{"formula": "Pd2CoHf3Ge3 (010)", "sg": "Amm2, #38", "case": "17.7-Å-thick slab", "xc": "LDA", "remark": "doubtful: it includes the strain energy of another functional's geometry", "E_surf [J m-2]": 2.4}
{"formula": "WP2", "sg": "C2/m", "case": "(100) surface, 11.2 Å film", "xc": "r2SCAN", "remark": "doubtful: it includes the strain energy of another functional's geometry", "E_surf [J m-2]": 1.6}